Si(100)-(2×1), with one H on each dimer atom, reaction Si-H* + MoO2Cl2 → Si-MoO2Cl* + HCl (ligand exchange on a hydrogen-ended surface), 1.18 nm² cell | HSE06-D3(BJ)//r2SCAN+rVV10 with a CCSD(T) cluster correction (remark: not checked against measurements) | desorption energy of the volatile product 0.23 eV
one Y atom on free-standing monolayer 1T-PtSe2 with one Se vacancy in the upper face | RPBE on r2SCAN+rVV10 geometries (remark: the same calculation in r2SCAN+rVV10 missed its lab check; a lower state that displaces an atom of the sheet isn't counted) | binding strength at the deepest site, measured from the isolated atom (positive if bound) 5.41 eV | ΔE at the most stable site, relative to an adatom on the defect-free sheet -1.88 eV
elementary step SiHCH3* + * → SiCH3* + H* on tetragonal MoSi2(112) with Si termination | RPBE//rev-vdW-DF2 | intrinsic activation energy of the surface step, from the adsorbed reactant 0.59 eV
t-HfO2 (101) slab in vacuum (P42/nmc, 6 cation layers), indexed on a 3.6 × 3.6 × 5.2 Å cell, bare, doped with 2 Dy for Hf and 1 O vacancy per 45 Å² cell, dopants in the outermost cation layer | r2SCAN+rVV10 (remark: this method missed its lab check; the doped film is only metastable; the doped film is only metastable with the dopants in the middle) | segregation energy from the film's middle (negative if favorable) -0.678 eV per Dy